First-principles data

HfRh4Ta3 in Cm, #8
functional: hybrid DFT (HSE06)
DOS within ~0.2 eV of E_F: 0.514 states/eV per atom

W2IrPt in Pmmm
functional: OFR2
volume: 15.0 Å3/atom

PtS3Sn2Te3 in P3m1, #156
functional: LDA (VWN)
computed band gap E_g: 0.00 eV

AlCdSbSe in R3m, #160
functional: DFT (PBEsol)
harmonic average of the effective mass of holes over crystal directions: 0.151 mₑ
G_H: 22.37 GPa
aggregate Young's modulus Y (VRH): 58.72 GPa
elastic stiffness constant C11: 86.33 GPa
elastic stiffness constant C12: 35.92 GPa